Calculated properties

According to r2SCAN meta-GGA, V4Rh5Sb5 [I-4] has an electric field gradient V_zz at V of 0.78 ×10²¹ V/m², a vanadium electric field gradient (EFG) asymmetry parameter of 0.52, a V quadrupolar coupling constant C_Q (absolute value) of 0.979 MHz and a highest zero-field quadrupole resonance frequency of the V nuclei of 0.204 MHz.

At the r2SCAN meta-GGA level, Co5Ni [C2/m] shows a shear modulus of 98.6 GPa, a Young's modulus E of 256 GPa, a transverse contraction ratio of 0.30, a mass per unit volume of 9.10 g cm⁻³, an incompressibility K of 209 GPa and a universal elastic anisotropy index of 1.7.